Crystal & Symmetry & Case & Functional & Remark & Hole effective mass (harmonic mean over directions) [mₑ] \\
\hline
rhombohedral AsI3 & R-3, rhombohedral & 0.5 GPa & r²SCAN+D3(BJ) & doubtful & 1.014 \\
cubic Na3CoO3 & I-43m, cubic & - & PBE & doubtful & 2.435 \\